Computed values

Within r2SCAN, BiO<sub>2</sub> [Fm-3m] is found to have a spin polarization P of the electric current (P < 0 for minority spin) of 0.0 %, a lowest plasma frequency ω<sub>p</sub> along any direction of 3.49 eV, a free-carrier plasma frequency along the direction where it is highest of 3.49 eV, a ρλ of 12.8 10⁻¹⁶ Ω m², a product of bulk resistivity and mean free path along the most favourable axis of 12.8 10⁻¹⁶ Ω m² and a ρλ along the worst axis of 12.8 10⁻¹⁶ Ω m². Hg<sub>2</sub>Rb [Imma] was studied in r2SCAN, where its spin polarization P of the electric current (P < 0 for minority spin) equals 0.0 %. PbPd<sub>4</sub>Li<sub>3</sub> [P4/mmm] was studied in PBEsol, where its spin polarization P of the electric current (P < 0 for minority spin) equals 0.0 %. Within r2SCAN, LuFe2Ge2 [I4/mmm] is found to have a spin polarization P of the electric current (P < 0 for minority spin) of 66 %, a lowest plasma frequency ω<sub>p</sub> along any direction of 3.77 eV, a free-carrier plasma frequency along the direction where it is highest of 4.40 eV, a ρλ of 19.5 10⁻¹⁶ Ω m², a product of bulk resistivity and mean free path along the most favourable axis of 18.2 10⁻¹⁶ Ω m² and a ρλ along the worst axis of 20.3 10⁻¹⁶ Ω m². Within r²SCAN+rVV10, CsRb2PtGe4 [Pmmn] is found to have a spin polarization P of the electric current (P < 0 for minority spin) of 0.0 %, a r.m.s. velocity on the Fermi surface of 6.92 10⁵ m/s, a lowest plasma frequency ω<sub>p</sub> along any direction of 0.25 eV, a ρλ of 42.3 10⁻¹⁶ Ω m², a product of bulk resistivity and mean free path along the most favourable axis of 14.8 10⁻¹⁶ Ω m² and a Drude plasma energy (maximum over directions) of 4.92 eV. Within r²SCAN+rVV10, Ir<sub>2</sub>Lu<sub>2</sub>Si [Immm] is found to have a spin polarization P of the electric current (P < 0 for minority spin) of 0.0 %, a r.m.s. velocity on the Fermi surface of 5.33 10⁵ m/s, a lowest plasma frequency ω<sub>p</sub> along any direction of 3.20 eV, a ρλ of 12.3 10⁻¹⁶ Ω m², a product of bulk resistivity and mean free path along the most favourable axis of 6.8 10⁻¹⁶ Ω m² and a ρλ along the worst axis of 25.1 10⁻¹⁶ Ω m². Within r2SCAN, Pt<sub>2</sub>Sc<sub>5</sub>Sb [I4/mcm] is found to have a spin polarization P of the electric current (P < 0 for minority spin) of 0.0 %, a lowest plasma frequency ω<sub>p</sub> along any direction of 1.29 eV, a free-carrier plasma frequency along the direction where it is highest of 1.91 eV, a ρλ of 43.1 10⁻¹⁶ Ω m², a product of bulk resistivity and mean free path along the most favourable axis of 30.0 10⁻¹⁶ Ω m² and a ρλ along the worst axis of 55.2 10⁻¹⁶ Ω m². Within r²SCAN+rVV10, CsP<sub>2</sub> [Cmcm] is found to have a spin polarization P of the electric current (P < 0 for minority spin) of 0.0 %, a r.m.s. velocity on the Fermi surface of 6.06 10⁵ m/s, a lowest plasma frequency ω<sub>p</sub> along any direction of 0.27 eV, a ρλ of 65.5 10⁻¹⁶ Ω m², a product of bulk resistivity and mean free path along the most favourable axis of 24.4 10⁻¹⁶ Ω m² and a Drude plasma energy (maximum over directions) of 3.53 eV. Within r2SCAN, Ru<sub>4</sub>Ni<sub>16</sub>Ti<sub>3</sub>P<sub>6</sub> [C2] is found to have a spin polarization P of the electric current (P < 0 for minority spin) of 0.0 %, a lowest plasma frequency ω<sub>p</sub> along any direction of 0.82 eV, a free-carrier plasma frequency along the direction where it is highest of 1.28 eV, a ρλ of 43.8 10⁻¹⁶ Ω m², a product of bulk resistivity and mean free path along the most favourable axis of 33.5 10⁻¹⁶ Ω m² and a ρλ along the worst axis of 67.4 10⁻¹⁶ Ω m². Within r2SCAN, Pd<sub>2</sub>Ca<sub>5</sub> [C2/c] is found to have a spin polarization P of the electric current (P < 0 for minority spin) of 0.0 %, a lowest plasma frequency ω<sub>p</sub> along any direction of 2.32 eV, a free-carrier plasma frequency along the direction where it is highest of 3.05 eV, a ρλ of 27.5 10⁻¹⁶ Ω m², a product of bulk resistivity and mean free path along the most favourable axis of 22.9 10⁻¹⁶ Ω m² and a ρλ along the worst axis of 35.5 10⁻¹⁶ Ω m². Pt<sub>3</sub>MgO<sub>4</sub> [C2/m] was studied in r2SCAN, where its spin polarization P of the electric current (P < 0 for minority spin) equals 0.0 %, its free-carrier plasma frequency along the direction where it is highest equals 5.39 eV, its ρλ equals 25.6 10⁻¹⁶ Ω m², its product of bulk resistivity and mean free path along the most favourable axis equals 16.2 10⁻¹⁶ Ω m² and its r.m.s. velocity on the Fermi surface equals 9.54 10⁵ m/s. Within r2SCAN, CoMo<sub>2</sub>B<sub>4</sub> [Immm] is found to have a spin polarization P of the electric current (P < 0 for minority spin) of 0.0 %, a lowest plasma frequency ω<sub>p</sub> along any direction of 2.36 eV, a free-carrier plasma frequency along the direction where it is highest of 3.49 eV, an average product of resistivity and electron mean free path (ρ × λ) of 19.5 10⁻¹⁶ Ω m², a product of bulk resistivity and mean free path along the most favourable axis of 15.6 10⁻¹⁶ Ω m² and a ρλ along the worst axis of 27.5 10⁻¹⁶ Ω m². InCd<sub>2</sub>Y [Fm-3m] was studied in r2SCAN, where its spin polarization P of the electric current (P < 0 for minority spin) equals 0.0 %. Within r2SCAN, Zr<sub>2</sub>PCl<sub>2</sub> [R-3m] is found to have a spin polarization P of the electric current (P < 0 for minority spin) of 0.0 %, a lowest plasma frequency ω<sub>p</sub> along any direction of 0.45 eV, a free-carrier plasma frequency along the direction where it is highest of 5.35 eV, a ρλ of 20.4 10⁻¹⁶ Ω m², a product of bulk resistivity and mean free path along the most favourable axis of 13.6 10⁻¹⁶ Ω m² and a r.m.s. velocity on the Fermi surface of 7.65 10⁵ m/s. Within r²SCAN+rVV10, Cu4TeS3 [R-3m] is found to have a spin polarization P of the electric current (P < 0 for minority spin) of 0.0 %, a r.m.s. velocity on the Fermi surface of 5.10 10⁵ m/s, a lowest plasma frequency ω<sub>p</sub> along any direction of 1.25 eV, a ρλ of 17.5 10⁻¹⁶ Ω m², a product of bulk resistivity and mean free path along the most favourable axis of 12.1 10⁻¹⁶ Ω m² and a ρλ along the worst axis of 172.4 10⁻¹⁶ Ω m². Within r²SCAN+rVV10, Pb<sub>2</sub>InRh<sub>3</sub> [P6/mmm] is found to have a spin polarization P of the electric current (P < 0 for minority spin) of 0.0 %, a r.m.s. velocity on the Fermi surface of 5.34 10⁵ m/s, a lowest plasma frequency ω<sub>p</sub> along any direction of 2.35 eV, a ρλ of 16.8 10⁻¹⁶ Ω m², a product of bulk resistivity and mean free path along the most favourable axis of 7.3 10⁻¹⁶ Ω m² and a ρλ along the worst axis of 46.6 10⁻¹⁶ Ω m². Within r2SCAN, NbZr<sub>2</sub>Si [I-4] is found to have a spin polarization P of the electric current (P < 0 for minority spin) of 0.0 %, a lowest plasma frequency ω<sub>p</sub> along any direction of 1.21 eV, a free-carrier plasma frequency along the direction where it is highest of 1.41 eV, a ρλ of 50.2 10⁻¹⁶ Ω m², a product of bulk resistivity and mean free path along the most favourable axis of 43.9 10⁻¹⁶ Ω m² and a ρλ along the worst axis of 54.1 10⁻¹⁶ Ω m². Within r²SCAN+rVV10, BaNaGe<sub>2</sub> [Pnma] is found to have a spin polarization P of the electric current (P < 0 for minority spin) of 0.0 %, a r.m.s. velocity on the Fermi surface of 2.78 10⁵ m/s, a lowest plasma frequency ω<sub>p</sub> along any direction of 0.87 eV, a ρλ of 34.1 10⁻¹⁶ Ω m², a product of bulk resistivity and mean free path along the most favourable axis of 16.8 10⁻¹⁶ Ω m² and a ρλ along the worst axis of 161.0 10⁻¹⁶ Ω m². Within r2SCAN, Zr<sub>2</sub>AsTe [P6<sub>3</sub>/mmc] is found to have a spin polarization P of the electric current (P < 0 for minority spin) of 0.0 %. In<sub>7</sub>Pd<sub>2</sub>Pr [I4/mmm] was studied in r²SCAN+rVV10, where its spin polarization P of the electric current (P < 0 for minority spin) equals 0.0 %, its r.m.s. velocity on the Fermi surface equals 9.09 10⁵ m/s, its lowest plasma frequency ω<sub>p</sub> along any direction equals 4.06 eV, its ρλ equals 17.7 10⁻¹⁶ Ω m², its product of bulk resistivity and mean free path along the most favourable axis equals 15.2 10⁻¹⁶ Ω m² and its ρλ along the worst axis equals 26.7 10⁻¹⁶ Ω m². Y2TaN3 [C2/m] was studied in r2SCAN, where its spin polarization P of the electric current (P < 0 for minority spin) equals 0.0 %, its lowest plasma frequency ω<sub>p</sub> along any direction equals 4.41 eV, its free-carrier plasma frequency along the direction where it is highest equals 5.26 eV, its ρλ equals 14.2 10⁻¹⁶ Ω m², its product of bulk resistivity and mean free path along the most favourable axis equals 12.6 10⁻¹⁶ Ω m² and its ρλ along the worst axis equals 16.1 10⁻¹⁶ Ω m². Bi<sub>2</sub>Pd [I4/mmm] was studied in r²SCAN+rVV10, where its spin polarization P of the electric current (P < 0 for minority spin) equals 0.0 %, its r.m.s. velocity on the Fermi surface equals 9.76 10⁵ m/s, its lowest plasma frequency ω<sub>p</sub> along any direction equals 5.67 eV, its ρλ equals 12.2 10⁻¹⁶ Ω m², its product of bulk resistivity and mean free path along the most favourable axis equals 11.3 10⁻¹⁶ Ω m² and its ρλ along the worst axis equals 14.3 10⁻¹⁶ Ω m². Within PBE, Al<sub>8</sub>W<sub>2</sub>Nb [C2/m] is found to have a spin polarization P of the electric current (P < 0 for minority spin) of 0.0 %. Within r2SCAN, TaHfB<sub>4</sub> [P6/mmm] is found to have a spin polarization P of the electric current (P < 0 for minority spin) of 0.0 %, a lowest plasma frequency ω<sub>p</sub> along any direction of 7.07 eV, a free-carrier plasma frequency along the direction where it is highest of 7.66 eV, a ρλ of 9.0 10⁻¹⁶ Ω m², a product of bulk resistivity and mean free path along the most favourable axis of 8.6 10⁻¹⁶ Ω m² and a ρλ along the worst axis of 9.9 10⁻¹⁶ Ω m². Within r²SCAN+rVV10, Ga<sub>5</sub>Au<sub>2</sub>Sb [P-3m1] is found to have a spin polarization P of the electric current (P < 0 for minority spin) of 0.0 %, a r.m.s. velocity on the Fermi surface of 7.92 10⁵ m/s, a lowest plasma frequency ω<sub>p</sub> along any direction of 1.94 eV, a ρλ of 26.2 10⁻¹⁶ Ω m², a product of bulk resistivity and mean free path along the most favourable axis of 19.4 10⁻¹⁶ Ω m² and a ρλ along the worst axis of 87.8 10⁻¹⁶ Ω m². Within r2SCAN, SnGa<sub>2</sub>CsGe<sub>3</sub>Te<sub>2</sub> [Amm2] is found to have a spin polarization P of the electric current (P < 0 for minority spin) of 0.0 %, a lowest plasma frequency ω<sub>p</sub> along any direction of 0.51 eV, a free-carrier plasma frequency along the direction where it is highest of 3.29 eV, a ρλ of 57.2 10⁻¹⁶ Ω m², a product of bulk resistivity and mean free path along the most favourable axis of 26.6 10⁻¹⁶ Ω m² and a r.m.s. velocity on the Fermi surface of 5.29 10⁵ m/s. Within r2SCAN, Zr6OsPb2 [P-62m] is found to have a spin polarization P of the electric current (P < 0 for minority spin) of 0.0 %. AlNiSi<sub>2</sub> [P3m1] was studied in r²SCAN+rVV10, where its spin polarization P of the electric current (P < 0 for minority spin) equals 0.0 %, its r.m.s. velocity on the Fermi surface equals 6.41 10⁵ m/s, its lowest plasma frequency ω<sub>p</sub> along any direction equals 0.15 eV, its ρλ equals 19.4 10⁻¹⁶ Ω m², its product of bulk resistivity and mean free path along the most favourable axis equals 13.0 10⁻¹⁶ Ω m² and its free-carrier plasma frequency along the direction where it is highest equals 5.13 eV. Sc3B4 [R-3m] was studied in r2SCAN, where its spin polarization P of the electric current (P < 0 for minority spin) equals 0.0 %. Au<sub>7</sub>AgCu<sub>2</sub>CoO<sub>2</sub> [R3m] was studied in r²SCAN+rVV10, where its spin polarization P of the electric current (P < 0 for minority spin) equals 0.0 %, its r.m.s. velocity on the Fermi surface equals 10.27 10⁵ m/s, its lowest plasma frequency ω<sub>p</sub> along any direction equals 1.31 eV, its ρλ equals 13.1 10⁻¹⁶ Ω m², its product of bulk resistivity and mean free path along the most favourable axis equals 9.0 10⁻¹⁶ Ω m² and its ρλ along the worst axis equals 176.6 10⁻¹⁶ Ω m². Within r²SCAN+rVV10, Pb<sub>4</sub>TaSe<sub>2</sub> [P3m1] is found to have a spin polarization P of the electric current (P < 0 for minority spin) of 0.0 %, a r.m.s. velocity on the Fermi surface of 8.78 10⁵ m/s, a lowest plasma frequency ω<sub>p</sub> along any direction of 2.05 eV, a ρλ of 16.0 10⁻¹⁶ Ω m², a product of bulk resistivity and mean free path along the most favourable axis of 11.4 10⁻¹⁶ Ω m² and a ρλ along the worst axis of 82.2 10⁻¹⁶ Ω m². Within r2SCAN, LuSi [Cmcm] is found to have a spin polarization P of the electric current (P < 0 for minority spin) of 0.0 %.